compound; case; functional; remark; result
clean Si(001)-(2×1) surface; band of the symmetric Ge-Si stretch of SiH2 bonded to two Ge (one mode per cell) at the reacting site after the step SiH2(g) → SiH2* (at the two atoms of one dimer (bare Ge and bare Ge)), simulation cell of 2.4 nm²; DFT-PBEsol; "not checked against measurements; the product may have lower forms; rough, from few k-points"; IR intensity per cell summed over both in-plane directions 3.0 km/mol
wurtzite AlN with Zn on 8.33% of the cation sites and Zr on 8.33% of the cation sites; (0001) film at -1% biaxial strain, one quasi-random Al40Zn4Zr4N48 cell, single domain; DFT-r2SCAN; the same calculation in r2SCAN+rVV10 missed its lab check; effective piezoelectric coefficient d33,f of a clamped film along the film normal 4.33 pm/V
the gas-phase dissociation ZnH(NEt2)⁺ → ZnH⁺ + NEt2; -; ωB97M-V//ωB97X-D3(BJ); not checked against measurements; E_diss at 0 K 3.50 eV
monoclinic zirconium oxide; zirconium vacancy, charge -3, spin 1/2, about C1 symmetry, nucleus: Zr with 7 O at 2.04 to 2.29 Å, 2.06 Å from the atom with the most spin; r2SCAN on HSE06 geometries; "this charge is never the stable one; the sign means little, as η is near 1"; quadrupole interaction constant eQV_zz/h for zirconium-91 24.4 MHz